At the r²SCAN level, CuTi2Zr (Immm, no. 71) shows a N(EF) of 0.92 per eV per atom.
At the r²SCAN level, Ba4CaMg3 (Pmmm, no. 47) shows a N(EF) of 0.78 per eV per atom.
According to r²SCAN, Zr2MnIn (Pmma) has a N(EF) of 0.35 per eV per atom.
According to r²SCAN, FeRh3Sc4 (I4/mmm, no. 139) has a N(EF) of 0.30 per eV per atom.
At the r²SCAN level, PdS8V4 (I-4m2, no. 119) shows a N(EF) of 0.19 per eV per atom.
At the r²SCAN level, AgSr3 (P4/mmm, no. 123) shows a N(EF) of 0.55 per eV per atom.
According to r²SCAN, AlCuOTe (P4/nmm, no. 129) has a N(EF) of 0.23 per eV per atom.
At the r²SCAN+rVV10 level, RbCe2Se6 (Immm) shows a N(EF) of 0.70 per eV per atom.
At the r²SCAN level, CrMn4Ti5 (P4/mmm, no. 123) shows a N(EF) of 0.71 per eV per atom.
According to r²SCAN, CaSr2Zn (P4mm, no. 99) has a N(EF) of 0.55 per eV per atom.